intermetallic Y₂Cu₂Sn (Cmmm) | HISS | theoretical E_gap: 0.00 eV
Pb₂Ge₂SeSTe₂ (Pm) | HSE06 hybrid DFT (remark: doubtful: the cells may differ in a second way, such as a distortion that only some of them made, so their differences needn't come from the stated change) | theoretical E_gap: 1.34 eV
Lu4CS3 (I4/mmm) | r2SCAN meta-GGA | theoretical E_gap: 0.00 eV
Ga₃AlP₃As (Amm2) | MS0 | theoretical E_gap: 1.82 eV